ZrTiTe$_4$ (space group P2/m), cobalt substituting for titanium, 1 in every 4 substituted by DFT (LDA) (remark: doubtful: it includes the strain energy of another functional's geometry) -> substitution energy 3.0 eV
GeBi$_4$STe$_6$ (space group P$\bar{3}$m1), bromine substituting for tellurium (site 3 of 3), 1 in every 18 substituted by SevenNet-0 (machine-learned potential) (remark: doubtful: it includes the strain energy of another functional's geometry) -> substitution energy -0.7 eV
Sn4PtS10 (space group P-3m1), Se substituting for S (site 3 of 5), 1 in 30 by r2SCAN+D3(BJ) -> substitution energy 0.3 eV
La2MoO6 (space group I41/acd), Ru substituting for Mo, 1 in 4 by DFT-PBEsol -> substitution energy 5.6 eV